Relaxed structures from a DFT study of W substituting for Al at the coincidence interface of Al3Sc(111) with O-terminated α-quartz SiO2(0001)

They can include metastable forms and reference structures, such as a clean host or a free molecule. Learned potentials proposed many of the starting structures, and made any amorphous part.

A periodic cell (Al59O48Sc20Si20W), relaxed in r2SCAN with the first 24 atoms held:
148
Lattice="8.6688 5.0049 0 -8.6688 5.0049 0 -0.9895 0.6145 26.0755" pbc="T T T"
Si -1.861 3.516 21.544
Si -6.321 6.066 21.567
Si 2.376 6.011 21.687
Si -1.43 8.113 21.749
O 2.099 2.583 21.96
O -2.145 4.993 22.058
O 1.904 7.372 22.425
O -1.345 9.436 22.685
O -1.459 2.54 22.798
O 2.559 5.065 23.048
O -6.461 5.19 22.994
O -0.917 7.055 22.97
Al 2.22 3.282 23.623
Al -2.137 5.674 23.707
Al 2.312 8.431 23.849
Sc 6.624 5.895 24.072
Al -0.446 3.307 24.202
Sc 0.767 5.935 24.161
Al -0.732 8.459 24.285
Al -3.807 3.241 24.42
Al 3.835 5.717 24.376
Sc -4.898 5.806 24.434
Al -7.719 5.936 24.428
Al -3.647 8.241 24.405
Sc -1.072 3.61 0.397
Al 3.325 6.043 0.43
Sc 1.82 8.499 0.445
Al 0.346 1.077 0.512
Al 1.841 3.608 0.503
Al 0.367 6.055 0.503
Al -1.11 8.583 0.481
Al -3.958 3.559 0.644
Al -5.41 6.025 0.585
Al 6.184 6.035 0.578
Al -2.534 6.083 0.623
Sc 4.678 3.517 0.655
Al -1.063 1.899 2.869
Sc 1.819 1.897 2.882
Al -5.424 4.378 2.906
Al -2.505 4.373 2.908
Al 0.364 4.395 2.874
Al 3.238 4.4 2.908
Al 6.15 4.394 2.941
Al -3.964 6.876 2.945
Sc -1.07 6.911 2.887
Al 1.816 6.894 2.882
Sc 4.7 6.874 2.92
Al 0.376 9.404 2.875
Al 0.377 2.735 5.244
Al -6.854 5.228 5.246
Al 0.381 7.739 5.236
Al -2.517 2.731 5.272
Al 3.257 2.731 5.273
Sc -3.961 5.215 5.276
Al -1.071 5.247 5.264
Al 4.706 5.224 5.294
Sc 7.594 5.233 5.255
Sc 1.82 5.25 5.278
Al -2.52 7.723 5.279
Al 3.272 7.729 5.276
Al 0.337 1.039 7.619
Sc -1.062 3.577 7.609
Al 1.813 3.601 7.638
Al -5.413 6.052 7.588
Al 0.388 6.065 7.628
Al 6.148 6.052 7.631
Al -1.074 8.543 7.583
Sc 1.822 8.554 7.619
Al -3.919 3.595 7.747
Sc 4.683 3.556 7.683
Al -2.562 5.988 7.715
Al 3.281 6.079 7.682
Sc 1.835 1.93 9.866
Al -1.092 1.959 9.939
Al -5.325 4.396 9.924
Al 6.302 4.442 9.925
Al -3.935 6.685 9.949
Sc -1.051 6.887 9.931
Al 0.363 9.419 9.948
W -2.466 4.335 10.074
Al 0.292 4.391 10.142
Sc 4.709 6.903 10.075
Al 3.22 4.421 10.219
Al 1.785 6.827 10.173
Al -7.094 5.447 12.064
Al -2.544 7.545 12.134
Al 5.18 4.926 12.255
Al 2.234 3.019 12.436
Sc -4.045 4.782 12.434
Al 2.433 8.022 12.441
Al -0.079 6.779 12.589
Sc -0.981 2.111 12.761
O 0.661 3.398 13.276
O -8.53 5.406 13.349
O -3.367 6.482 13.38
O -4.758 3.011 13.514
O 5.794 6.188 13.511
O 1.028 7.952 13.686
O 3.209 3.071 13.91
O -0.43 5.689 13.907
Si 4.644 6.9 14.445
Si 0.165 4.355 14.498
Si -4.35 7.12 14.52
Si 0.351 9.241 14.475
O 3.588 5.788 14.963
O -0.996 3.313 15.069
O -1.024 8.682 15.093
O -5.008 5.769 15.152
O 1.25 4.676 15.641
O -3.465 7.852 15.643
O -3.377 2.629 15.728
O -7.437 4.89 15.666
Si 2.583 5.406 16.185
Si -6.072 5.465 16.326
Si -2.073 8.33 16.273
Si -1.998 3.171 16.363
O 2.219 6.802 16.93
O -2.178 4.625 17.014
O 6.296 4.686 17.081
O -5.47 4.287 17.235
O 3.239 4.361 17.229
O -6.276 6.809 17.205
O -1.5 7.177 17.252
O -1.436 2.11 17.444
Si -1.685 5.778 18.045
Si 2.792 7.914 17.957
Si 2.808 3.081 18.129
Si 7 5.665 18.148
O 4.135 7.352 18.64
O -0.253 10.021 18.556
O -0.255 5.366 18.657
O 1.519 3.467 19.01
O -4.611 7.752 19.096
O 1.673 8.24 19.066
O -2.793 5.895 19.211
O 6.043 5.781 19.453
Si 0.581 9.239 19.701
Si 0.454 4.409 19.757
Si 4.853 6.762 19.953
Si -3.768 6.81 20.119
O -0.652 3.476 20.455
O -0.394 8.259 20.534
O -7.389 5.388 20.574
O -3.196 2.929 20.839
O 1.169 5.389 20.833
O 3.743 5.985 20.842
O -4.821 5.888 20.946
O -2.87 7.731 21.121

A periodic cell (Al59O48Sc20Si20W), relaxed in r2SCAN with the first 24 atoms held:
148
Lattice="8.6688 5.0049 0 -8.6688 5.0049 0 -0.9895 0.6145 26.0755" pbc="T T T"
Si -1.861 3.516 21.544
Si -6.321 6.066 21.567
Si 2.376 6.011 21.687
Si -1.43 8.113 21.749
O 2.099 2.583 21.96
O -2.145 4.993 22.058
O 1.904 7.372 22.425
O -1.345 9.436 22.685
O -1.459 2.54 22.798
O 2.559 5.065 23.048
O -6.461 5.19 22.994
O -0.917 7.055 22.97
Al 2.22 3.282 23.623
Al -2.137 5.674 23.707
Al 2.312 8.431 23.849
Sc 6.624 5.895 24.072
Al -0.446 3.307 24.202
Sc 0.767 5.935 24.161
Al -0.732 8.459 24.285
Al -3.807 3.241 24.42
Al 3.835 5.717 24.376
Sc -4.898 5.806 24.434
Al -7.719 5.936 24.428
Al -3.647 8.241 24.405
Sc -1.047 3.577 0.399
Al 3.348 6.007 0.438
Sc 1.849 8.469 0.445
Al 0.374 1.048 0.521
Al 1.872 3.568 0.497
Al 0.398 6.021 0.507
Al -1.082 8.554 0.487
Al -3.929 3.535 0.65
Al -5.385 5.995 0.592
Al 6.211 6.006 0.578
Al -2.499 6.053 0.618
Sc 4.711 3.485 0.655
Al -1.012 1.846 2.874
Sc 1.87 1.839 2.899
Al -5.369 4.326 2.915
Al -2.449 4.317 2.907
Al 0.412 4.334 2.871
Al 3.291 4.343 2.907
Al 6.209 4.341 2.94
Al -3.905 6.825 2.945
Al 1.868 6.833 2.882
Sc 4.749 6.818 2.925
Sc -1.01 6.855 2.894
Al 0.424 9.354 2.881
Al -2.427 2.653 5.261
Al 0.451 2.654 5.269
Al 3.335 2.656 5.265
Sc -3.871 5.143 5.286
Al -6.778 5.152 5.262
Al -0.989 5.152 5.256
Sc 1.893 5.154 5.269
Al 4.786 5.154 5.286
Sc 7.673 5.166 5.274
Al -2.431 7.65 5.283
Al 3.342 7.648 5.29
Al 0.459 7.663 5.26
Al 0.444 0.953 7.646
Al -3.852 3.45 7.642
Sc -0.982 3.466 7.632
Al 1.897 3.487 7.631
Sc 4.779 3.467 7.638
Al -5.315 5.974 7.588
Al 0.466 5.963 7.64
Al -0.972 8.476 7.623
Sc 1.914 8.471 7.646
Al -2.423 5.965 7.661
Al 3.352 5.968 7.669
Al 6.229 5.975 7.659
Al -5.15 4.361 9.847
Sc 1.981 1.814 9.934
Al 6.333 4.341 9.918
Al -0.941 1.74 10.016
Al 0.491 4.274 10.032
Al 1.925 6.546 10.003
Al -3.8 6.747 9.962
Sc -0.897 6.809 10.007
Al 0.397 9.298 10.019
Sc 4.786 6.853 10.063
Al 3.413 4.287 10.2
Al -2.266 4.243 10.31
W 2.152 8.312 11.799
Al -7.451 5.601 12.17
Al -2.517 7.544 12.176
Al 5.198 4.915 12.262
Al 2.147 3.11 12.427
Sc -4.277 4.815 12.423
Al -0.014 6.933 12.711
Sc -1.162 2.278 12.846
O 0.578 3.534 13.253
O -4.982 3.122 13.394
O 5.6 6.309 13.42
O -3.462 6.503 13.358
O -0.083 0.607 13.493
O 0.903 8.199 13.691
O 3.163 3.17 13.874
O -0.424 5.838 14.019
Si 4.418 7.029 14.331
Si 0.106 4.444 14.52
Si -4.44 7.163 14.485
Si 0.197 9.382 14.551
O 3.436 5.879 14.918
O -1.11 3.397 14.999
O -5.186 5.82 15.05
O -1.163 8.779 15.149
O -3.519 2.741 15.596
O 1.182 4.647 15.699
O -7.591 5.016 15.747
O -3.56 7.809 15.665
Si 2.514 5.433 16.185
Si -2.128 3.178 16.283
Si -6.155 5.513 16.308
Si -2.176 8.299 16.308
O -2.247 4.58 17.044
O 2.155 6.807 16.968
O -5.524 4.296 17.145
O 3.226 4.397 17.205
O 6.17 4.584 17.208
O -6.255 6.838 17.223
O -1.536 7.119 17.202
O -1.566 2.034 17.278
Si 2.75 7.956 17.936
Si -1.723 5.75 18.04
Si 2.815 3.125 18.127
Si 6.927 5.661 18.129
O 4.101 7.429 18.637
O -0.301 10.082 18.558
O -0.291 5.359 18.659
O 1.52 3.5 19.004
O 1.641 8.314 19.04
O -4.61 7.801 19.107
O -2.822 5.907 19.206
O 6.02 5.861 19.451
Si 0.542 9.29 19.691
Si 0.442 4.419 19.758
Si 4.82 6.822 19.946
Si -3.781 6.832 20.117
O -0.658 3.47 20.45
O -0.414 8.284 20.519
O -7.415 5.416 20.582
O 1.156 5.397 20.838
O 3.725 6.009 20.821
O -3.221 2.966 20.855
O -4.831 5.895 20.93
O -2.874 7.731 21.13

A slab (Al59O48Sc20Si20W, net moment 1.6 μB), relaxed in r2SCAN with the first 24 atoms held:
148
Lattice="8.6688 5.0049 0 -8.6688 5.0049 0 0 0 38.53" pbc="T T F"
Si -1.861 3.516 15.063
Si -6.321 6.066 15.087
Si 2.376 6.011 15.206
Si -1.43 8.113 15.268
O 2.099 2.583 15.479
O -2.145 4.993 15.578
O 1.904 7.372 15.944
O 7.324 4.431 16.205
O -1.459 2.54 16.318
O -6.461 5.19 16.513
O -0.917 7.055 16.489
O 2.559 5.065 16.567
Al 2.22 3.282 17.142
Al -2.137 5.674 17.226
Al 2.312 8.431 17.369
Sc 6.624 5.895 17.591
Al -0.446 3.307 17.721
Sc 0.767 5.935 17.681
Al -0.732 8.459 17.805
Al 0.95 0.931 17.948
Al -3.807 3.241 17.94
Al 5.022 3.236 17.925
Al 3.835 5.717 17.895
Sc -4.898 5.806 17.953
O -3.627 6.89 6.496
O 5.613 6.521 6.592
O 0.316 4.586 6.687
O 1.13 9.076 6.746
O 3.015 3.187 7.561
O 6.409 5.556 7.61
O 1.834 8.017 7.742
Si -4.37 7.159 7.884
O 1.748 2.62 8.004
Si 0.678 3.915 8.087
Si 5.178 6.473 8.149
Si 0.674 9.012 8.295
O 3.816 5.804 8.624
O -4.994 5.879 8.665
O -0.739 8.431 8.748
O -0.551 3.214 8.884
O -3.349 7.868 8.941
O 1.303 5.028 9.096
O -3.14 2.672 9.158
O -7.523 5.138 9.35
Si 2.665 5.577 9.721
Si -2.021 8.302 9.709
Si -6.056 5.649 9.84
Si -1.786 3.174 9.891
O 2.302 6.987 10.438
O -2.107 4.619 10.539
O 6.357 4.719 10.455
O 2.458 1.956 10.778
O -5.456 4.478 10.799
O 3.226 4.53 10.845
O -1.648 7.219 10.862
O -1.451 2.135 11.104
Si 2.853 8.082 11.473
Si 6.971 5.641 11.628
Si -1.724 5.784 11.573
Si 2.835 3.216 11.694
O 8.357 4.976 12.121
O 4.175 7.495 12.187
O -0.291 5.448 12.253
O 1.542 3.553 12.6
O 1.724 8.307 12.619
O 4.068 2.844 12.694
O -2.841 5.861 12.759
O 5.95 5.701 12.912
Si 0.579 9.247 13.228
Si 0.431 4.46 13.298
Si 4.848 6.76 13.435
Si -3.779 6.828 13.635
O -0.647 3.489 14.001
O -7.425 5.407 14.134
O -0.359 8.246 14.097
O 3.714 5.997 14.337
O -3.176 2.853 14.413
O 1.112 5.4 14.446
O -4.818 5.903 14.499
O -2.872 7.713 14.687
Sc -2.07 4.222 19.993
Al 2.331 6.654 20.022
Sc 0.823 9.111 20.048
Al -0.65 1.692 20.107
Al 0.844 4.215 20.106
Al 6.561 4.19 20.08
Al -0.625 6.664 20.103
Al 2.266 1.634 20.182
Sc 3.682 4.127 20.249
Al -4.957 4.169 20.238
Al -3.535 6.696 20.223
Al 5.188 6.651 20.175
Al -2.07 2.507 22.466
Sc 0.823 2.499 22.494
Al 3.711 2.48 22.535
Al -6.419 4.986 22.504
Al -3.508 4.982 22.5
Al -0.636 5.001 22.46
Al 2.243 5.004 22.504
Al 5.151 5.006 22.532
Al 8.04 5.009 22.479
Sc -2.065 7.521 22.485
Al 0.811 7.495 22.477
Sc 3.694 7.484 22.515
Al -0.633 3.338 24.845
Al -0.625 8.343 24.844
Al 0.815 0.838 24.869
Al -3.53 3.339 24.857
Al 2.254 3.329 24.874
Al 5.154 3.332 24.865
Sc -4.968 5.835 24.862
Al -2.074 5.846 24.851
Sc 0.816 5.833 24.855
Al 3.702 5.835 24.867
Sc 6.591 5.847 24.856
Al 2.261 8.336 24.88
Al -0.658 1.671 27.226
Sc -2.074 4.172 27.176
Al 0.808 4.159 27.237
Sc 3.691 4.169 27.227
Al 6.58 4.174 27.224
Al -3.522 6.679 27.2
Al -0.64 6.661 27.235
Al 2.243 6.66 27.245
Al 5.128 6.687 27.222
Sc 0.795 9.164 27.224
Al 2.287 1.606 27.32
Al -5.005 4.207 27.29
Al -3.585 5.03 29.49
Al 3.661 2.414 29.569
Sc 0.779 2.491 29.6
Al -2.07 2.555 29.586
W -6.418 4.949 29.631
Al -0.654 5.03 29.641
Al 5.051 4.998 29.622
Al 8.101 5.008 29.608
Sc -2.139 7.537 29.57
Sc 3.72 7.506 29.618
Al 2.163 5.001 29.732
Al 0.771 7.516 29.66
Al 0.848 0.72 31.899
Al 2.367 3.264 31.944
Sc -4.917 5.727 31.854
Sc 6.513 5.921 31.871
Al 2.07 8.26 31.866
Al -0.611 8.469 31.902
Al 5.036 3.442 31.972
Al 3.54 5.783 31.96

A slab (Al59O48Sc20Si20W, net moment 1.6 μB), relaxed in r2SCAN with the first 24 atoms held:
148
Lattice="8.6688 5.0049 0 -8.6688 5.0049 0 0 0 38.53" pbc="T T F"
Si -1.861 3.516 15.063
Si -6.321 6.066 15.087
Si 2.376 6.011 15.206
Si -1.43 8.113 15.268
O 2.099 2.583 15.479
O -2.145 4.993 15.578
O 1.904 7.372 15.944
O 7.324 4.431 16.205
O -1.459 2.54 16.318
O -6.461 5.19 16.513
O -0.917 7.055 16.489
O 2.559 5.065 16.567
Al 2.22 3.282 17.142
Al -2.137 5.674 17.226
Al 2.312 8.431 17.369
Sc 6.624 5.895 17.591
Al -0.446 3.307 17.721
Sc 0.767 5.935 17.681
Al -0.732 8.459 17.805
Al 0.95 0.931 17.948
Al -3.807 3.241 17.94
Al 5.022 3.236 17.925
Al 3.835 5.717 17.895
Sc -4.898 5.806 17.953
O -3.616 6.887 6.5
O 5.621 6.51 6.593
O 0.325 4.587 6.685
O 1.124 9.08 6.745
O 3.018 3.182 7.552
O 6.416 5.551 7.618
O 1.833 8.02 7.738
Si -4.367 7.157 7.883
O 1.751 2.621 8.004
Si 0.682 3.916 8.087
Si 5.182 6.47 8.15
Si 0.673 9.013 8.296
O 3.819 5.802 8.624
O -4.993 5.878 8.665
O -0.737 8.428 8.752
O -0.548 3.217 8.883
O -3.351 7.869 8.943
O 1.307 5.029 9.095
O -3.136 2.673 9.154
O -7.522 5.138 9.35
Si 2.669 5.579 9.722
Si -2.022 8.302 9.711
Si -6.056 5.651 9.839
Si -1.784 3.175 9.889
O 2.306 6.991 10.435
O -2.106 4.62 10.538
O 6.356 4.72 10.455
O 2.458 1.96 10.774
O -5.456 4.483 10.802
O 3.227 4.533 10.848
O -1.651 7.22 10.865
O -1.449 2.136 11.101
Si 2.853 8.085 11.473
Si 6.972 5.642 11.627
Si -1.725 5.784 11.574
Si 2.835 3.217 11.694
O 8.356 4.977 12.121
O 4.175 7.498 12.188
O -0.291 5.448 12.253
O 1.541 3.553 12.599
O 1.723 8.306 12.618
O 4.067 2.842 12.693
O -2.842 5.859 12.76
O 5.951 5.704 12.911
Si 0.579 9.247 13.227
Si 0.431 4.46 13.298
Si 4.847 6.761 13.435
Si -3.778 6.827 13.635
O -0.648 3.489 14
O -7.424 5.407 14.133
O -0.358 8.246 14.097
O 3.714 5.998 14.336
O -3.177 2.854 14.414
O 1.112 5.4 14.446
O -4.817 5.903 14.501
O -2.871 7.712 14.686
Sc -2.07 4.224 19.994
Al 2.327 6.653 20.025
Sc 0.826 9.114 20.045
Al -0.65 1.693 20.105
Al 0.845 4.218 20.101
Al 6.563 4.191 20.078
Al -0.623 6.667 20.103
Al 2.267 1.637 20.179
Al -4.955 4.171 20.24
Al -3.533 6.699 20.224
Al 5.188 6.65 20.174
Sc 3.683 4.127 20.255
Al -2.067 2.512 22.465
Sc 0.821 2.511 22.487
Al 3.71 2.478 22.541
Al -6.419 4.989 22.504
Al -3.505 4.985 22.504
Al -0.634 5.009 22.458
Al 2.235 5.014 22.497
Al 5.156 5.014 22.532
Al 8.047 5.012 22.471
Sc -2.065 7.526 22.487
Al 0.813 7.503 22.471
Sc 3.693 7.481 22.514
Al 0.816 0.832 24.839
Sc 0.811 5.851 24.85
Sc 6.604 5.85 24.843
Al -3.515 3.341 24.851
Al -0.622 3.347 24.853
Al 2.241 3.337 24.875
Al 5.158 3.336 24.868
Sc -4.965 5.825 24.871
Al -2.068 5.85 24.855
Al 3.698 5.855 24.884
Al -0.621 8.347 24.852
Al 2.256 8.334 24.867
Al -0.625 1.692 27.196
Al 2.266 1.653 27.208
Al -4.965 4.162 27.224
Sc -2.069 4.185 27.19
Sc 3.711 4.166 27.205
Al 6.604 4.187 27.228
Al -3.515 6.671 27.233
Al -0.628 6.686 27.236
Al 5.166 6.684 27.208
Sc 0.816 9.183 27.219
Al 0.849 4.226 27.31
Al 2.225 6.62 27.349
Sc 0.805 2.446 29.576
Al -2.052 2.523 29.55
Al 3.689 2.564 29.559
Al -6.415 4.968 29.625
Al -3.402 5.004 29.6
Al -0.472 5.03 29.63
W 2.253 4.965 29.638
Al 5.043 5.033 29.591
Al 8.064 4.997 29.582
Sc -2.084 7.541 29.592
Sc 3.748 7.562 29.615
Al 0.841 7.365 29.736
Al 2.345 3.353 31.768
Al 3.568 5.79 31.812
Al 5.055 3.522 31.932
Sc -4.854 5.798 31.866
Sc 6.613 5.943 31.863
Al 2.162 8.363 31.941
Al -0.555 8.529 31.911
Al 0.937 0.784 32.041

A slab (Al59O48Sc20Si20W, net moment 1.6 μB), relaxed in r2SCAN with the first 24 atoms held:
148
Lattice="8.6688 5.0049 0 -8.6688 5.0049 0 0 0 38.53" pbc="T T F"
Si -1.861 3.516 15.063
Si -6.321 6.066 15.087
Si 2.376 6.011 15.206
Si -1.43 8.113 15.268
O 2.099 2.583 15.479
O -2.145 4.993 15.578
O 1.904 7.372 15.944
O 7.324 4.431 16.205
O -1.459 2.54 16.318
O -6.461 5.19 16.513
O -0.917 7.055 16.489
O 2.559 5.065 16.567
Al 2.22 3.282 17.142
Al -2.137 5.674 17.226
Al 2.312 8.431 17.369
Sc 6.624 5.895 17.591
Al -0.446 3.307 17.721
Sc 0.767 5.935 17.681
Al -0.732 8.459 17.805
Al 0.95 0.931 17.948
Al -3.807 3.241 17.94
Al 5.022 3.236 17.925
Al 3.835 5.717 17.895
Sc -4.898 5.806 17.953
O -3.619 6.887 6.5
O 5.615 6.52 6.591
O 0.32 4.586 6.686
O 1.129 9.074 6.746
O 3.017 3.183 7.553
O 6.412 5.556 7.61
O 1.833 8.016 7.744
Si -4.369 7.158 7.884
O 1.75 2.62 8.003
Si 0.681 3.915 8.086
Si 5.18 6.473 8.148
Si 0.674 9.011 8.296
O 3.819 5.803 8.624
O -4.994 5.879 8.666
O -0.74 8.431 8.749
O -0.549 3.216 8.884
O -3.352 7.869 8.944
O 1.306 5.028 9.095
O -3.137 2.673 9.156
O -7.523 5.138 9.35
Si 2.668 5.577 9.721
Si -2.022 8.302 9.71
Si -6.056 5.65 9.839
Si -1.785 3.175 9.89
O 2.304 6.989 10.437
O -2.106 4.62 10.539
O 6.357 4.72 10.455
O 2.457 1.958 10.776
O -5.457 4.48 10.8
O 3.227 4.531 10.847
O -1.649 7.22 10.864
O -1.449 2.136 11.102
Si 2.853 8.083 11.473
Si 6.972 5.642 11.628
Si -1.724 5.784 11.573
Si 2.835 3.216 11.694
O 8.357 4.977 12.121
O 4.175 7.496 12.188
O -0.291 5.449 12.253
O 1.542 3.553 12.6
O 1.724 8.306 12.619
O 4.068 2.842 12.693
O -2.841 5.86 12.76
O 5.951 5.702 12.911
Si 0.579 9.247 13.227
Si 0.431 4.46 13.298
Si 4.848 6.76 13.435
Si -3.778 6.827 13.635
O -0.648 3.489 14
O -7.425 5.407 14.133
O -0.359 8.246 14.097
O 3.714 5.997 14.336
O -3.177 2.853 14.413
O 1.112 5.399 14.446
O -4.817 5.903 14.5
O -2.872 7.712 14.687
Sc -2.069 4.219 20.001
Al 2.329 6.654 20.024
Sc 0.824 9.111 20.045
Al -0.653 1.69 20.105
Al 0.843 4.216 20.102
Al 6.563 4.19 20.082
Al -0.624 6.663 20.104
Al 2.267 1.633 20.179
Sc 3.683 4.126 20.25
Al -4.955 4.167 20.237
Al 5.187 6.65 20.174
Al -3.534 6.694 20.224
Al -2.067 2.501 22.47
Sc 0.824 2.502 22.477
Al 3.712 2.481 22.538
Al -6.421 4.985 22.5
Al -3.504 4.978 22.504
Al -0.63 5.004 22.462
Al 2.242 5.005 22.507
Al 5.155 5.007 22.536
Al 8.045 5.008 22.479
Sc -2.067 7.518 22.492
Al 0.81 7.498 22.477
Sc 3.693 7.482 22.515
Al 0.812 0.833 24.847
Al -0.618 3.33 24.83
Al -3.528 3.333 24.857
Al 2.252 3.336 24.874
Al 5.152 3.325 24.876
Sc -4.974 5.829 24.852
Al -2.076 5.85 24.857
Sc 0.814 5.848 24.869
Al 3.701 5.833 24.877
Sc 6.593 5.833 24.869
Al -0.627 8.343 24.852
Al 2.259 8.338 24.875
Al -0.615 1.662 27.224
Al 2.281 1.655 27.222
Al 6.591 4.141 27.23
Sc -2.045 4.152 27.158
Sc 3.698 4.181 27.244
Al 5.162 6.66 27.237
Sc 0.806 9.173 27.218
Al -4.938 4.202 27.275
Al 0.829 4.181 27.265
Al -3.522 6.633 27.259
Al -0.624 6.659 27.262
Al 2.271 6.688 27.261
W -3.411 4.968 29.428
Al 3.778 2.354 29.528
Sc 0.866 2.444 29.57
Al -2.042 2.591 29.566
Al -6.273 4.961 29.578
Al 8.09 5.016 29.595
Sc -2.073 7.531 29.639
Sc 3.762 7.491 29.635
Al -0.674 5.009 29.699
Al 2.179 4.986 29.748
Al 5.109 4.99 29.651
Al 0.82 7.468 29.726
Sc -4.548 5.63 31.753
Al 2.527 3.164 31.87
Sc 6.648 5.976 31.866
Al 2.197 8.255 31.941
Al 1.05 0.743 31.966
Al 3.667 5.721 31.97
Al -0.518 8.548 31.961
Al 5.183 3.496 32.073
